| crystal | case | theory | remark | stable charge with the Fermi level at the VBM of orthorhombic Hf0.5Zr0.5O2 [e] | stable charge with the Fermi level at the CBM of orthorhombic Hf0.5Zr0.5O2 [e] |
|---|---|---|---|---|---|
| H_i near the o-Hf0.5Zr0.5O2(100)/a-Al2O3 interface | 3.6 Å into the amorphous Al2O3 from interface 1, bonded to 1 O at charge +1, bonded to 2 Al at charge -1 | HISS | one site in one model; shallow levels aren't counted; includes a wider rearrangement of the stack | 1 | -1 |